{"compound": "MnPdAs2", "space_group": "Pmn21", "method": "r2SCAN", "ρ × λ (worst axis) [×10⁻¹⁶ Ω m²]": 14.3, "charge-current spin polarization P_j [%]": 39}
{"compound": "SrNi₂AsN", "space_group": "Cmcm", "method": "r2SCAN", "ρ × λ (worst axis) [×10⁻¹⁶ Ω m²]": 45.7}
{"compound": "SrBiSb2", "space_group": "P4/mmm", "method": "r2SCAN+rVV10", "ρ × λ (worst axis) [×10⁻¹⁶ Ω m²]": 13.0}
{"compound": "Ba₂Mg₃Ag₂", "space_group": "C2/m", "method": "r2SCAN", "ρ × λ (worst axis) [×10⁻¹⁶ Ω m²]": 29.5, "charge-current spin polarization P_j [%]": -5}
{"compound": "Ba₃AsI₂", "space_group": "C2/m", "method": "r2SCAN+rVV10", "ρ × λ (worst axis) [×10⁻¹⁶ Ω m²]": 40.7}
{"compound": "Y₂PtZn₁₆", "space_group": "R3m", "method": "r2SCAN", "ρ × λ (worst axis) [×10⁻¹⁶ Ω m²]": 22.9}
{"compound": "La₂PdCu₂", "space_group": "C2/m", "method": "r2SCAN", "ρ × λ (worst axis) [×10⁻¹⁶ Ω m²]": 31.1}
{"compound": "HfRh₂", "space_group": "Pnma", "method": "r2SCAN", "ρ × λ (worst axis) [×10⁻¹⁶ Ω m²]": 28.1}